We ran GGA-PBEsol on Zr4MoC4 (I4/m) and found that its electronic density of states near the Fermi level (within about 0.4 eV) is 0.435 states/eV per atom. When In6 Ti5 (Immm, No. 71) is calculated with r²SCAN, the electronic density of states near the Fermi level (within about 0.4 eV) is 0.749 states/eV per atom. We ran optB88-vdW on Ca3 Ga1 In2 Zn9 (Fmm2, No. 42) and found that its electronic density of states near the Fermi level (within about 0.4 eV) is 0.413 states/eV per atom. When a Cr_V center (site 2 of 2) in Mo8 V3 (C2/m, No. 12) (1-in-9 replacement) is calculated with r²SCAN, the electronic density of states near the Fermi level (within about 0.4 eV) is 0.542 states/eV per atom.